Si(100)-(2×1), with one NH2 and one H on each dimer, and every NH2 on the same side of the row, recoil ejection of SiH from the surface, kick along the outward normal to the group SiH as a whole, which has 3 Si-Si bonds to the surface and whose Si lies 2.28 Å below the highest atom, 1.18 nm² cell at 0 K, one trajectory after a recoil of 9.659 eV
functional: r2SCAN molecular dynamics
instantaneous restoring force experienced by the SiH moiety at time 6.85 fs: 3.70 eV/Å
instantaneous restoring force experienced by the SiH moiety at time 14.22 fs: 4.98 eV/Å
instantaneous restoring force experienced by the SiH moiety at time 22.77 fs: 4.62 eV/Å
instantaneous restoring force experienced by the SiH moiety at time 33.27 fs: 1.67 eV/Å
instantaneous restoring force experienced by the SiH moiety at time 46.27 fs: 1.14 eV/Å
instantaneous restoring force experienced by the SiH moiety at time 62.04 fs: 1.21 eV/Å